Q: What does r2SCAN+rVV10 give for an isolated Cr atom on a single MoSe2 layer?
A: The shortest distance to an Se atom at the transition state of the lowest-barrier hop is 2.60 Å, the vertical distance above the clean surface's outermost atom at the saddle of the minimum-barrier hop is 2.00 Å, the net atomic charge from Bader analysis at the saddle of the easiest hop is 0.48 e and the absolute Hirshfeld spin moment of the adatom at the saddle point of the easiest hop is 5.05 μB.